Simulation summary

At the r²SCAN level, V_Ga close to the interface of Al2O3 on the Ga-terminated (001) face of GaAs (9.0 Å into the GaAs from interface 2, the lower cation-terminated (001) face of GaAs against Al2O3, at a site bonded to 4 As) (remark: one site in one model; a metastable level in HSE06; the defect moves or rebonds away from this site; not converged with the cell's size; the same calculation in HSE06 missed its lab check) shows a defect transition level (+1/0) above EV of GaAs of 0.64 eV and a defect transition level (+1/-1) above EV of GaAs of 0.15 eV. According to TASK, a Ga vacancy near the interface of a HfO2 layer on a GaAs(110) substrate (interface 2 (lower GaAs (110) vs HfO2), 7.1 Å into GaAs, site with 4 As bonds) (remark: one site in one model; a metastable level in HSE06; the same calculation in HSE06 missed its lab check) has a defect transition level (-1/-2) above EV of GaAs of 0.32 eV.